Calculated properties

ωB97M-V/SMD//B3LYP-D4 predicts that the wet-etch reaction in which aqueous OH⁻ breaks the Ge-Ge bond of germanium modeled as a Ge(GeH$_{3}$)$_{3}$-GeH$_{3}$ cluster (adduct-free direct pathway, 1 M etchant, 3 added explicit waters) (remark: this method missed its lab check) has a Gibbs free energy of the reactant complex relative to the separated reactants at 25 °C of 28.0 kJ/mol, a first-step activation free energy measured from the separated reactants (Ge–O formation with Ge–Ge scission and H transfer, 25 °C) of 95.4 kJ/mol, a G(intermediate) − G(separated reactants) at 25 °C (bond broken, new group on the center) of 92.8 kJ/mol, a free energy of the hydrogen-transfer transition state TS2 with respect to the isolated reactants at 25 °C of 121.6 kJ/mol and a ΔG(separated reactants → product complex) at 25 °C of 45.6 kJ/mol.

PBE0-D3(BJ)/SMD//B3LYP-D4 gives Hf–O bond cleavage in Hf(OH)$_{3}$-OHf(OH)$_{3}$ (a cluster model of HfO$_{2}$) by H$_{2}$O$_{2}$ in aqueous solution with the reagent's O–O bond left intact (3 additional explicit water molecules, 1 M etchant, pathway in which the metal first binds the incoming group) (remark: this method missed its lab check; includes the metal's uptake of water; the metal may hold too few waters; forms with a further bridge, which can be much lower, were left out) a Gibbs free energy of the reactant complex relative to the separated reactants at 25 °C of -46.6 kJ/mol, a Gibbs free energy change at 25 °C from the separated reactants to transition state 1 (Hf-O bond-forming step) of -29.5 kJ/mol, a ΔG for forming the first intermediate, with the bond unbroken and a new non-water ligand on the metal, from the separate reactants at 25 °C of -56.6 kJ/mol, a free energy of the hydrogen-transfer transition state TS2 with respect to the isolated reactants at 25 °C of -57.5 kJ/mol, a relative Gibbs energy ΔG of INT2 (bond uncleaved, incoming non-water group bound to the metal, 25 °C, separated reactants as zero) of -62.8 kJ/mol and a G$_{rel}$ of TS3 (forming Hf···O bond, 2 H transfers, zero at separated reactants, 25 °C) of -44.9 kJ/mol.

ωB97M-V/SMD//B3LYP-D4 predicts that the aqueous cleavage of the Ga-O bond of Ga(OH)2(H2O)-OGa(OH)2(H2O) (a cluster model of Ga2O3) by OH⁻ (3 further explicit waters, etchant at 1 mol/L, hydrolysis) (remark: this method missed its lab check; includes the metal's uptake of water; the metal may hold too few waters; forms with a further bridge, which can be much lower, were left out) has a Gibbs free energy of the reactant complex relative to the separated reactants at 25 °C of -55.8 kJ/mol, a Gibbs free energy of activation for Ga–O bond cleavage at 25 °C relative to the separated reactants of -27.7 kJ/mol and a ΔG(separated reactants → product complex) at 25 °C of -40.8 kJ/mol.

PBE0-D3(BJ)/SMD//B3LYP-D4 predicts that the aqueous cleavage of the As-O bond of As(OH)2-OAs(OH)2 (a cluster model of the native oxide of a III-V compound of As) by water (3 additional explicit water molecules, pure water, associative mechanism) (remark: this method missed its lab check) has a Gibbs free energy of the reactant complex relative to the separated reactants at 25 °C of 10.7 kJ/mol, a ΔG(INT) vs. separated reactants (adduct, 25 °C) of 77.7 kJ/mol and a ΔG(separated reactants → product complex) at 25 °C of 5.5 kJ/mol.

r2SCAN-D4/SMD//B3LYP-D4 gives Sn-O scission by HCl(aq) in Sn(CH$_{3}$)(OH)$_{2}$-OSn(OH)$_{2}$CH$_{3}$ (Sn-oxo resist cluster model) (3 extra explicit H2O, [preassociated etchant] = 1 M, via initial coordination of the entering group to the metal) (remark: this method missed its lab check; includes the metal's uptake of water; the metal may hold too few waters; forms with a further bridge, which can be much lower, were left out) a Gibbs free energy of the reactant complex relative to the separated reactants at 25 °C of -34.0 kJ/mol, a Gibbs free energy of the first transition state (Sn-Cl bond formation and H transfer) relative to the separated reactants at 25 °C of -7.9 kJ/mol, a Gibbs energy with respect to the infinitely separated reactants of the intermediate with the bond intact and a new group other than water coordinated to the metal at 25 °C of -68.9 kJ/mol and a ΔG(separated reactants → product complex) at 25 °C of -52.8 kJ/mol.

ωB97M-V/C-PCM//B3LYP-D4 predicts that the aqueous cleavage of the Si-O bond of Si(CH3)3-OSiH3 (a cluster model of a low-k organosilicate) by HF with acetic acid (1 M pre-complexed etchant, +3 explicit H2O, direct reaction, no adduct formed) (remark: this method missed its lab check) has a Gibbs free energy of the reactant complex relative to the separated reactants at 25 °C of 38.5 kJ/mol, a Gibbs free energy of the transition state (Si–F formation, Si–O cleavage, 2 H transfers) relative to the separated reactants at 25 °C of 108.7 kJ/mol and a ΔG(separated reactants → product complex) at 25 °C of 22.2 kJ/mol.

LC-ωPBE-D3(BJ)/SMD//B3LYP-D4 gives the aqueous cleavage of the In-P bond of InCl2(H2O)-PH2 (a cluster model of InP) by acid hydrolysis with H3O⁺ (3 further explicit waters, etchant at 1 mol/L, hydrolysis) (remark: this method missed its lab check; includes the metal's uptake of water; the metal may hold too few waters) a Gibbs free energy of the reactant complex relative to the separated reactants at 25 °C of 28.1 kJ/mol, a free energy of TS1 (H transfer) relative to isolated reactants at 25 °C of 62.6 kJ/mol, a relative Gibbs free energy of the intermediate at 25 °C (bond not yet cleaved, nothing new on the metal centre apart from water, separated reactants = 0) of -4.4 kJ/mol, a ΔG‡(TS2) with respect to the separated reactants for In–P bond scission at 25 °C of 15.7 kJ/mol and a ΔG(separated reactants → product complex) at 25 °C of 5.6 kJ/mol.

PBE0-D3(BJ)/SMD//B3LYP-D4 predicts that the aqueous cleavage of the Si-N bond of Si(NH2)3-NH2 (a cluster model of silicon nitride) by NH2OH (by its O) (3 extra explicit H2O, [etchant] = 1 M, associative pathway) (remark: this method missed its lab check) has a Gibbs free energy of the reactant complex relative to the separated reactants at 25 °C of 6.0 kJ/mol, a Gibbs free energy change at 25 °C from the separated reactants to transition state 1 (Si-O bond-forming step) of 60.3 kJ/mol, a ΔG(INT) vs. separated reactants (adduct, 25 °C) of -1.8 kJ/mol, a ΔG‡(TS2) with respect to the separated reactants for Si–N bond scission at 25 °C of 7.6 kJ/mol and a ΔG(separated reactants → product complex) at 25 °C of -41.0 kJ/mol.